The point defect Ni_Ir (q = 0) in IrCoNi2Al4 [No. 166] (32-atom supercell, elemental reference states) was studied in MACE-MPA-0 (machine-learned potential), where its E_form equals 0.50 eV.

The point defect Va_Ga (q = 0) (next to 2 Ga) in La3Ga3Al [No. 2] (28-atom supercell, elemental reference states) was studied in r²SCAN, where its E_form equals 2.29 eV.

The point defect Zn_Si (q = 0) in BaZn2GeSi [No. 107] (25-atom supercell, elemental reference states) was studied in r²SCAN, where its E_form equals 0.23 eV.

The point defect Va_Cr (q = 0) in CrTi3C2N2 [No. 99] (32-atom supercell, elemental reference states) was studied in HSE06 (remark: doubtful: it includes the strain energy of another functional's geometry), where its E_form equals 3.08 eV.

Within HSE06, the point defect Va_Hf (q = 0) in Sc4Hf3ZrN8 [No. 166] (32-atom supercell, elemental reference states) (remark: doubtful: it includes the strain energy of another functional's geometry) is found to have an E_form of 3.87 eV.

Within r²SCAN, the point defect Va_Mo (q = 0) (next to 2 Mo, 2 Nb and 4 W) in NbW2Mo5 [No. 139] (32-atom supercell, elemental reference states) is found to have an E_form of 3.63 eV.

The point defect Au_Al (q = 0) in Pd4Au3Al [No. 139] (32-atom supercell, elemental reference states) was studied in OFR2 (remark: doubtful: it includes the strain energy of another functional's geometry), where its E_form equals 2.11 eV.

A neutral Ag-on-Sn antisite in Ag7Sn [Fm-3m] (32-atom cell, Ag-rich) was studied in PET-OMAD-S (machine-learned potential), where its E_form equals 0.07 eV.